Calculated properties

[rMS-RPBEl] Al2TeS4 (C2/m): mean electron effective mass = 0.47 m_e
[MACE-MPA-0 (machine-learned potential)] ScIrCoB2 (I-4m2): elastic constant C44 = 109.0 GPa, Poisson's ratio (Hill average) = 0.255, longitudinal speed of sound in a polycrystal = 5.940 km/s, transverse speed of sound in a polycrystal = 3.404 km/s, elastic Debye temperature = 503.6 K
[PBEsol] Sr4Li3Sn (Pmm2): density of states within about 0.2 eV of the Fermi level = 0.910 states/eV per atom
[v2-sregTM] Co2Ni3Pt3Al4 (Pm), at 10 GPa: net magnetic moment = 0.25 μB/atom
[rMS-RPBEl] Au2SnSb (P4/mmm): density of states within about 0.2 eV of the Fermi level = 0.433 states/eV per atom, mean Fermi velocity = 11.74 10⁵ m/s
[BLYP] LiScRhSb (F-43m): calculated smallest direct gap = 0.940 eV
[PBEsol] MgBeCd2Te4 (P3m1): bulk modulus = 42 GPa
[vdW-DF-cx] LaFBr2 (R3m): volume = 26.8 Å³/atom
[HSE06+D3] carbon diselenide (Pbcn), external pressure of 2 GPa: calculated smallest direct gap = 2.560 eV
[SOGGA] K2NbBr4I2 (I4/mmm): density of states within about 0.2 eV of the Fermi level = 0.889 states/eV per atom
[HSE06] TaNi (Pnma): density of states within about 0.2 eV of the Fermi level = 0.407 states/eV per atom
[HISS] HfNb6C2N5 (Imm2): density of states within about 0.4 eV of the Fermi level = 0.311 states/eV per atom
[PET-MAD-S 1.6 (machine-learned potential)] CdHg3Zn3Te7 (R3m): formation energy = -0.41 eV/atom
[SCAN] GaBN2 (R3m): hole mass (harmonic mean over directions) = 0.558 m_e
[PBEsol] ordered Sn2.5Si0.5N4 (R-3m): mean electron effective mass = 0.13 m_e
[LDA] Co2RuNi2Al5 (P4mm), uniaxial strain ∥ [001]: -3%: calculated band gap = 0.00 eV
[MACE-MPA-0 (machine-learned potential)] La3ScTi5Ga6 (F222): bulk modulus = 60 GPa
[PBEsol] TaRuCoGa (P-42m): density of states within about 0.4 eV of the Fermi level = 0.520 states/eV per atom, spin polarisation near the Fermi level = 19.92 %, largest spin moment on one atom = 0.913 μB, energy relative to the F-43m order = -21.91 meV/atom
[r2SCAN] double perovskite LiBa2O6I: calculated band gap = 2.46 eV
[HSE06] Pb2FeH6 (Fm-3m): formation energy = 0.27 eV/atom
[PBE0] AlO (Imm2), -1% biaxial strain in the (010) plane: calculated band gap = 3.80 eV
[SevenNet-l3i5 (machine-learned potential)] Mg2ZnAl (P63/mmc): shear modulus (Hill average) = 8.64 GPa, Young's modulus (Hill average) = 24.29 GPa, elastic constant C11 = 65.75 GPa, elastic constant C12 = 56.01 GPa, elastic constant C13 = 27.39 GPa, elastic constant C33 = 49.79 GPa
[SevenNet-l3i5 (machine-learned potential)] Ru2NiGeSi2 (P4/mmm): bulk modulus = 210 GPa
[rVV10] HfTaSeTe3 (Pm): density of states within about 0.2 eV of the Fermi level = 0.502 states/eV per atom, shear modulus (Hill average) = 21.44 GPa, Young's modulus (Hill average) = 52.92 GPa, Poisson's ratio (Hill average) = 0.234
[SevenNet-0 (machine-learned potential)] LiFeBr2I2 (C2), biaxial ε∥ = +1.5%, (001) plane: volume = 37.9 Å³/atom
[revTPSS] Ni2Cu7Sn3 (P3m1): density of states within about 0.4 eV of the Fermi level = 0.318 states/eV per atom
[HSE06] ordered Mg0.25Cd0.75Te (Fmm2): calculated band gap = 1.94 eV
[SevenNet-0 (machine-learned potential)] SrAg2S2 (I41/amd): volume = 24.6 Å³/atom
[LDA] SrMoNO2 (P4/mmm): density of states within about 0.2 eV of the Fermi level = 0.225 states/eV per atom
[vdW-DF-cx] HfCoSi (Pnma), biaxial ε∥ = +2.4%, (001) plane: density of states within about 0.4 eV of the Fermi level = 0.688 states/eV per atom
[HSE06] Pb5Mg2Se2Te5 (R3m), +1% biaxial strain in the (0001) plane: strain normal to the (0001) plane = -0.960 %
[HSEsol] CdAl4As2P2S (Pm), +1.5% biaxial strain in the (001) plane, other dimensions held: calculated band gap = 2.11 eV